Simulation summary

formula  space group  system  functional  remark  result
rhombohedral Co₃RhSb₁₂  R-3, rhombohedral  point defect Sb_Co⁰, 32 atoms per supercell, pure elements as reference  MACE-MPA-0 (machine-learned potential)  -  E_f 3.10 eV
L12 Ni₃Pt  Pm-3m, cubic  point defect Au_Ni, 1 in every 24 substituted  r2SCAN+rVV10  -  DOS within ~0.4 eV of E_F 1.108 states/eV per atom; spin polarization ratio near the Fermi energy -71.54 %; net spin magnetization integrated over the cell 22.4 μB; largest on-site spin moment 0.925 μB
tetragonal Cu₂Co₄Nb₃Ta₃  I4/mmm, tetragonal  -  DFT (PBEsol)  -  E_form -0.04 eV/atom
cubic CoRuY₂  Fm-3m, cubic  (110) facet, 7.1 Å thick film  HSE12s  doubtful: it includes the strain energy of another functional's geometry  surface formation energy 0.32 J/m^2